Simulation summary

- tetragonal Pd2KP2 (I4/mmm), ISPIN = 1: DFT-r2SCAN density ρ 4.87 g/cm3, atomization energy per atom 3.67 eV atom⁻¹, D(E_F) 0.43 per eV per atom